Crystal  System  Functional  Result
isolated neutral N–Pb diatomic system  lowest of the calculated electronic states  scalar-relativistic r2SCAN  highest occupied orbital energy (0.2 Å apart) -2.49 eV; highest occupied orbital energy (0.25 Å apart) -2.50 eV; highest occupied orbital energy (0.3 Å apart) -2.33 eV; highest occupied orbital energy (0.35 Å apart) -2.40 eV; highest occupied orbital energy (0.4 Å apart) -2.72 eV; highest occupied orbital energy (0.45 Å apart) -3.12 eV
an isolated pair of neutral N and Ne atoms  lowest electronic state found  scalar-relativistic r2SCAN  highest occupied orbital energy (1.3 Å apart) -4.67 eV; highest occupied orbital energy (1.4 Å apart) -4.96 eV; highest occupied orbital energy (1.5 Å apart) -4.79 eV; highest occupied orbital energy (1.6 Å apart) -5.79 eV; highest occupied orbital energy (1.8 Å apart) -7.18 eV; highest occupied orbital energy (2 Å apart) -7.98 eV
isolated neutral Nb–Nb atom pair  lowest of the calculated electronic states  scalar-relativistic r2SCAN  highest occupied orbital energy (0.7 Å apart) -3.72 eV; highest occupied orbital energy (0.8 Å apart) -3.96 eV; highest occupied orbital energy (0.9 Å apart) -4.61 eV; highest occupied orbital energy (1 Å apart) -6.12 eV; highest occupied orbital energy (1.1 Å apart) -5.63 eV; highest occupied orbital energy (1.2 Å apart) -4.70 eV
isolated neutral Mg–Ir diatomic system  lowest of the calculated electronic states  scalar-relativistic r2SCAN  highest occupied orbital energy (2 Å apart) -3.98 eV; highest occupied orbital energy (2.2 Å apart) -4.23 eV